Calculations on Na2USe3 in C2/m with r²SCAN+rVV10 yield a mean Bader atomic volume of sodium of 9.6 Å^3, a mean Bader atomic volume of uranium of 20.7 Å^3 and a mean Bader atomic volume of selenium of 38.1 Å^3.
Calculations on Rb2K2OAt2 in I4/mmm with r²SCAN+rVV10 yield a mean Bader atomic volume of rubidium of 30.3 Å^3, a mean Bader atomic volume of potassium of 21.9 Å^3, a mean Bader atomic volume of oxygen of 21.8 Å^3 and a mean Bader atomic volume of astatine of 65.9 Å^3.
With r²SCAN, we obtain for Hf2W4Al3C3 in C2/c a mean Bader atomic volume of hafnium of 14.2 Å^3, a mean Bader atomic volume of tungsten of 18.9 Å^3, a mean Bader atomic volume of aluminum of 11.0 Å^3 and a mean Bader atomic volume of carbon of 10.1 Å^3.
Calculations on La3RuBi in Pnma with r²SCAN+rVV10 yield a mean Bader atomic volume of lanthanum of 26.1 Å^3, a mean Bader atomic volume of ruthenium of 31.8 Å^3 and a mean Bader atomic volume of bismuth of 44.1 Å^3.
Calculations on Na2CeSnI8 in P2/m with r²SCAN+rVV10 yield a mean Bader atomic volume of sodium of 10.0 Å^3, a mean Bader atomic volume of cerium of 21.7 Å^3, a mean Bader atomic volume of tin of 22.8 Å^3 and a mean Bader atomic volume of iodine of 52.1 Å^3.
With r²SCAN+U, we obtain for Cu3MoO5(SO4) in Pnma a mean Bader atomic volume of copper of 10.0 Å^3, a mean Bader atomic volume of molybdenum of 10.8 Å^3, a mean Bader atomic volume of sulfur of 3.4 Å^3 and a mean Bader atomic volume of oxygen of 14.1 Å^3.
With r²SCAN, we obtain for ScRh4ZnIn2 in P4/mmm a mean Bader atomic volume of scandium of 9.7 Å^3, a mean Bader atomic volume of rhodium of 18.4 Å^3, a mean Bader atomic volume of zinc of 11.6 Å^3 and a mean Bader atomic volume of indium of 14.9 Å^3.
Calculations on Ti4NbZn in C2/m with r²SCAN yield a mean Bader atomic volume of titanium of 13.9 Å^3, a mean Bader atomic volume of niobium of 23.9 Å^3 and a mean Bader atomic volume of zinc of 20.2 Å^3.